DFT results

Formula, Case, Theory, Remark, "Initial state (IS) energy with the zero set at the noninteracting neutral dangling bond, gas-phase H2 and Si0.75Ge0.25 valence-band-edge hole [eV]", "E(TS) − E(neutral DB) − E(H2, gas) − E(hole at Si0.75Ge0.25 VBM) [eV]", "Energy of the final configuration relative to an isolated uncharged dangling bond, H2 in vacuum and a hole at the valence-band maximum of Si0.75Ge0.25 [eV]"
threefold-coordinated Si atom bonded to two O and one Si near the interface of SiO2 on Si0.75Ge0.25(110) strained to the in-plane lattice constant of Si, "1.4 Å into the amorphous SiO2 from interface 1, total charge +1, reaction: Si-H + H in a bond of the channel → bare Si + H2", HSE06, one path at one site in one model; this method missed its lab check, -0.59, 0.84, -0.38